First-principles data

bare silicon (100) with p(2×2) dimer buckling, one impact of a neutral 50 eV Kr atom, normal incidence, aimed 0.1 Å from the topmost Si atom, impact parameters 0.10 Å to top-layer Si and 1.82 Å to Si lying 1.4 Å below the top, slab temperature 0 K, depth measured from the topmost host atom (negative above it) | r2SCAN molecular dynamics (remark: one trajectory, not a mean) | distance from the projectile to its nearest atom (at 36.1 fs) 2.14 Å | distance from the projectile to its nearest atom (at 49.1 fs) 2.65 Å | distance from the projectile to its nearest atom (at 118.4 fs) 2.35 Å | distance from the projectile to its nearest atom (at 241.8 fs) 2.88 Å | distance from the projectile to its nearest atom (at 367.8 fs) 2.69 Å | distance from the projectile to its nearest atom (at 535.8 fs) 2.87 Å